crystal  case  method  remark  result
gaseous LuO  name: lutetium monoxide  binary-encounter-Bethe (BEB) theory on Hartree-Fock orbitals with an ωB97M-V threshold  not checked against measurements; Hartree-Fock's electronic state may differ from DFT's  maximum total EI cross section 6.55 Å²; energy of the electron-impact ionisation cross-section maximum 74 eV
gas-phase dissociative ionization e⁻ + MeOH → CH3 + OH⁺ + 2 e⁻  parent molecule: methanol  B2GP-PLYP-D3(BJ)//ωB97X-D3(BJ)  this method's mean absolute error is over its lab check's limit  minimum energy thermochemically required for the reaction at 0 K 16.72 eV
amorphous InGaZnO4 with 6.9 OH per nm²  surface O atom (bonded to 3 Ga; 4.1 Å below the adsorbate-free surface's top heavy atom) beside intact adsorbed AlCl3, coverage 0.86 per nm²  r2SCAN on r2SCAN+rVV10 geometries  one small patch, and a learned potential made the glass; the surface is metastable, as it has a lower form; a bond of the surface opens  ground-state q_Bader(O) -1.30 e; Bader atomic charge q(O) in the core-hole final state, hole charge counted -0.80 e
t-ZrO2 (P42/nmc)  ε_xx = ε_yy = 0% referred to the polar phase's (011) plane, this phase's own lowest-energy orientation  r2SCAN+rVV10  -  effective coordination number (ECN) of Zr 6.4; mean bond distance of Zr to its bonded neighbours 2.149 Å; effective coordination number (ECN) of O 3.2; mean bond distance of O to its bonded neighbours 2.149 Å
surface reaction cyclo[CH(SiCl)CHCHCHCH]* → cyclo[CH(Si)CHCHCHCH]* + Cl* on a CsCl-type RuSi(110) surface terminated by both Ru and Si  -  rev-vdW-DF2  -  Cl-Si separation at the saddle point for the dissociating bond 2.91 Å; ν‡ (magnitude of the imaginary frequency, fixed slab) 69 1/cm; q_Bader(ads) at the TS -0.44 e; ZPE(TS) − ZPE(reactant state) -0.02 eV
charge-compensated Yb-doped tetragonal HfO2 (P42/nmc) with Yb on 18.8% of cation sites and vacancies on 4.69% of O sites  σ = 0, single SQS configuration, Hf26Yb6O61  PBEsol  not checked against measurements; the tetragonal cell is distorted, and is tetragonal only on average; nearer to cubic than to tetragonal  short lattice constant of the pseudocubic cell 5.098 Å; intermediate edge length of the pseudocubic cell 5.101 Å; longest edge of the pseudocubic cell 5.101 Å
clean (110) surface of molybdenum  surface Mo atom (bonded to 10 Mo, and to O of the adsorbate; 0.1 Å above the adsorbate-free surface's top heavy atom) beside intact adsorbed BuOH, at a coverage of 0.89/nm²  r2SCAN ΔSCF on r2SCAN+rVV10 geometries  its lab check passed, but had no case like this  Mo 3d5/2 core-level binding energy (CLBE, Fermi-level reference, aligned to one measured peak) 227.92 eV; Mo 3d5/2 core-level shift with respect to the substrate line 0.02 eV; Mo 3d5/2 XPS shift due to initial-state effects, measured from the substrate's own peak 0.16 eV; ΔBE_final(Mo 3d5/2) vs. substrate peak -0.14 eV
cleavage of the Si–Sn bond by HF in water for the SiH2(OH)-SnH3 cluster model of SiGeSn  3 additional explicit water molecules, 1 M etchant, direct pathway without an adduct, not the lowest path found  PBE0-D3(BJ)/SMD//B3LYP-D4  this method missed its lab check  Δ‡G at 25 °C (greatest increase from the reactants or any preceding local minimum) 59.5 kJ mol⁻¹